DFT results

AuSb16F47 in P1, no spin by optB86b-vdW => volume 16.3 Å³/atom
Ti3MoC4 in Cmmm by r²SCAN => volume 10.1 Å³/atom
NdFeB4 in Pbam by r²SCAN => volume 10.3 Å³/atom
GaCr2O5 in Cmcm by r2SCAN+rVV10 => volume 10.7 Å³/atom
Hf14Ti4Os15Au5 in C2/m, no spin by r²SCAN => volume 16.9 Å³/atom
Cs4Bi2O5 in C2/m by r2SCAN+rVV10 => volume 26.0 Å³/atom
GdZn7Ni11AlO32 in Cm by r2SCAN+U => volume 9.9 Å³/atom
YBi15O24 in Pm by r2SCAN+rVV10 => volume 16.5 Å³/atom